Simulation summary

B3LYP-D4/C-PCM predicts that the first TS of Si-N bond scission by H$_{3}$PO$_{4}$ in aqueous solution (SiF$_{3}$-NHSiH$_{3}$ cluster model of silicon nitride) (3 further explicit waters, etchant at 1 mol/L, associative path; at this point: Si-O forms) has a Si–N distance to the leaving group of 1.679 Å, an imaginary frequency magnitude of 109 cm^-1, a Si···O distance for the bond being formed of 2.338 Å and an angle between the forming bond and the leaving-group bond of 83 deg.
RPBE//rev-vdW-DF2 gives CH adsorbed on Ir(111) with an O precoverage of 5.8 nm⁻² (simulation cell of 1.03 nm² in the surface plane) (remark: the same calculation in rev-vdW-DF2 missed its lab check on clean surfaces) a formation energy w.r.t. CH$_{4}$(g) + H$_{2}$(g) of 1.33 eV and a ΔE$_{ads}$ relative to the clean surface (positive = weaker adsorption) of 0.51 eV.